| Formula | Space group | Functional | Remark | Highest phonon wavenumber at q = 0 (without LO–TO splitting) [cm-1] |
|---|---|---|---|---|
| Sr3Ga4 | Immm, #71 | PBEsol | without LO-TO splitting | 205 |
| Mn2IrN | P-6m2, #187 | PBEsol | without LO-TO splitting | 573 |